First-principles data

extra Y atom in amorphous sp²-bonded BN, charge state +1, averaged over cells by HSE06 on r²SCAN geometries (remark: not checked against measurements; the glass is a bond-switching model; may be too low, as a lower state was found; a lower path may be missing; the glass settles at the lowest site, which raises the barrier) → barrier to migrate 10 Å from its lowest site 3.99 eV
a single Co adatom on Ir(111) with a quarter monolayer of Cl by r²SCAN+rVV10 (remark: this method missed its lab check on metal adatoms; the slab's magnetism may be an artefact; the added element's arrangement is assumed) → adsorption energy from the free atom (negative if bound) -4.990 eV
reaction ZrCpCl3* + H* → ZrCl3* + CpH* on Si-terminated ZrSi2(021) (axes c < a < b) by harmonic transition-state theory on r²SCAN+rVV10//rev-vdW-DF2 (remark: the same calculation in rev-vdW-DF2 missed its lab check on barriers; the saddle is only one stage's, and another may be higher; DFT didn't follow the whole path) → log10 of the forward rate constant in s⁻¹ (200 °C, per site at unit coverages) -10.0, log10 of the forward rate constant in s⁻¹ (300 °C, per site at unit coverages) -5.8, log10 of the forward rate constant in s⁻¹ (400 °C, per site at unit coverages) -2.9, log10 of the backward rate constant in s⁻¹ (300 °C, per site at unit coverages) -4.7
reaction of Y(OH)₂(H₂O)–OY(OH)₂(H₂O) (model compound for Y₂O₃) with HF and the H₃O⁺ ion that cleaves the Y–O linkage in water, via initial addition of the incoming ligand to the metal, 1 M etchant as a preformed complex, 3 added explicit waters by r²SCAN-D4/SMD//B3LYP-D4 (remark: this method missed its lab check; includes the metal's uptake of water; the metal may hold too few waters; forms with a further bridge, which can be much lower, were left out) → Gibbs energy of the intermediate relative to the separated reactants (with the bond whole and a new group other than water on the metal, 25 °C) -207.9 kJ/mol, Gibbs energy of the second transition state relative to the separated reactants (Y-O breaks, 25 °C) -169.8 kJ/mol, Gibbs energy of the product complex relative to the separated reactants (25 °C) -187.5 kJ/mol
amorphous InGaZnO4 of low density (4.75 g/cm³), O atom (bonded to 1 In, 1 Ga and 1 Zn; 2.72 Å from the defect) at interstitial H (charge +1; as a hydroxyl; nearest metals Ga at 2.4 Å, Zn at 2.6 Å, In at 2.7 Å, Ga at 3.2 Å and Zn at 3.3 Å) by LAK on r²SCAN geometries (remark: such values missed their lab check; a learned potential made the glass; includes a lasting rearrangement of the glass) → quadrupole coupling C_Q of ¹⁷O 4.70 MHz
(111)-oriented aluminum with 10.9 × 10¹⁴ bromine atoms/cm² added to its bare surface, recoil ejection of AlBr2 from the surface, AlBr₂ given 1.834 eV along the outward surface normal as one unit, bound by 2 Al-Br bonds, Al 2.06 Å beneath the top atom, 0.83 nm² cell, T = 0 K, one MD run, leaving fragment counted as the kicked atoms and any ligands that stayed on them, without those that detached by r²SCAN molecular dynamics (remark: may be off, as the trajectory didn't conserve energy well) → kinetic energy of the departing fragment along the normal (at 1441.51 fs) 0.14 eV, kinetic energy of the departing fragment along the normal (at 1558.38 fs) 0.16 eV
(101)-oriented α-cristobalite SiO₂ with a single-silanol surface concentration of 4.9 × 10¹⁴ cm⁻², surface O atom (bonded to Si, and to Ni of the adsorbate; accepting an H bond from O; level with the adsorbate-free surface's top heavy atom) beside the adsorbed product of the step O-Ni(C5H5)* + H2S → O-Ni(SH)* + CpH (earlier: NiCp2 binds at O-H and loses Cp as CpH), coverage 0.61 × 10¹⁴ cm⁻² by HSE06 ΔSCF on r²SCAN+rVV10 geometries (remark: its lab check passed, but had no case like this; the product may have lower forms) → core-level O 1s binding energy (from the vacuum level of the adsorbate-free surface, calibrated to one measured line) 536.74 eV, core-level O 1s binding-energy shift (relative to the substrate's own line) -1.21 eV
inward diffusion of B at the Cu(100) surface, 1.7 B atoms/nm², from its most stable site up to 2.15 Å deep to that 2.15 to 4.3 Å deep by rev-vdW-DF2 (remark: not checked against measurements; a host atom moved far off its site; metastable, as a structure with a displaced host atom lies lower; a whole plane shifted sideways, so it may depend on the slab's size) → overall barrier (without zero-point energy) 0.84 eV, zero-point correction to the barrier -0.01 eV, rate prefactor (300 °C) 5.7e+12 s⁻¹
monoclinic zirconium oxide, Pd incorporated on the Zr sublattice (Pd_Zr), charge -3, spin 1/2, about C1 symmetry, nucleus: Pd with 4 O at 2.09 to 2.26 Å, part of the defect and with the most spin by DD-PBE0 on HSE06 geometries → net spin on the atom (in its Voronoi cell) 0.754 electrons
monoclinic HfO2 (P21/c), Sn on Hf's site next to Ti on Hf's site, charge -1, spin 1/2, about C1 symmetry by r²SCAN on HSE06 geometries → net spin on all the Hf atoms 0.03 electrons, net spin on all the O atoms 0.08 electrons, net spin on all the Sn atoms 0.01 electrons, net spin on all the Ti atoms 0.88 electrons
ferroelectric orthorhombic (Pca2_1) Hf₀.₅Zr₀.₅O₂(001) sandwiched between RuAl(110) electrodes under short-circuit conditions, film 8 cation planes thick, ordered alloy, RuAl (CsCl type) coherently strained to the film, abrupt single-domain model, polarization relative to cubic fluorite, top interface with 1/2 N added per outermost cation, polarized away from the top interface by PBEsol on r²SCAN+rVV10 geometries (remark: the same calculation in HSE06 missed its lab check) → electron barrier (interface that the polarization points away from) 1.51 eV, electron barrier (interface that the polarization points toward) 1.45 eV, hole barrier (interface that the polarization points away from) 2.54 eV, hole barrier (interface that the polarization points toward) 2.61 eV
pristine Co(0001), ordered monolayer of the phosphonic acid C10H6F17O3P (R-PO(OH)2 → RPO3* + H2, R = 1H,1H,2H,2H-perfluorodecyl), Γ = 3.17 molecules nm⁻², 1/cell by BEEF-vdW on rev-vdW-DF2 geometries (remark: not checked against measurements) → reaction energy per molecule (from the uncoated surface and the gas, negative if favourable) -1.61 eV, work function of the uncoated surface 5.14 eV
rutile tin(IV) oxide, pair made of Ga incorporated on the Sn sublattice and N incorporated on the O sublattice (Ga_Sn–N_O), charge -1, spin 1/2, about C2v symmetry, nucleus: O with 3 Sn at 2.06 to 2.08 Å, 2.97 Å from the atom with the most spin, mean of 4 alike by HSE06 hybrid DFT → principal ¹⁷O hyperfine value (smallest in size) -0.23 MHz, principal ¹⁷O hyperfine value (middle in size) -0.48 MHz, principal ¹⁷O hyperfine value (largest in size) -6.55 MHz, core-polarization part of the isotropic ¹⁷O hyperfine coupling 1.31 MHz
wurtzite GaN with Li on 8.33% of the cation sites and Ta on 8.33% of the cation sites, stress-free, one quasi-random Ga40Li4Ta4N48 cell, lowest unconstrained path found for polarization reversal in 48 formula units by GGA-PBEsol (remark: not checked against measurements) → switching barrier 79.1 meV per formula unit
clean GaP(001)-2×4 with mixed dimers, reaction AsH2C(CH3)3(g) → AsHC(CH3)3* + H* (dissociative adsorption; AsHC(CH3)3 goes to the Ga atom and H to the P atom) at the two atoms of one dimer (bare Ga and bare P), 2.36 nm² cell by r²SCAN+rVV10 → change in the cell's outward dipole (at the transition state, from the surface before the step) 0.52 e Å, change in the cell's outward dipole (with the products adsorbed, from the surface before the step) -0.03 e Å
tungsten silicide (I4/mmm), freestanding 1.14-nm-thick (110)-oriented thin film, slab of 5 atomic layers, ordered F adlayer (5.6 atoms/nm²) on the top surface, 300 K, transport along [11̄0] by PBEsol on rescaled r²SCAN geometries (remark: not checked against measurements; functionals differ widely on its moments) → ballistic conductance per width (Fermi level shifted by -0.2 eV) 4.99 G₀/nm, ballistic conductance per width (Fermi level shifted by -0.1 eV) 6.27 G₀/nm, ballistic conductance per width (Fermi level shifted by +0.1 eV) 5.71 G₀/nm, ballistic conductance per width (Fermi level shifted by +0.2 eV) 6.16 G₀/nm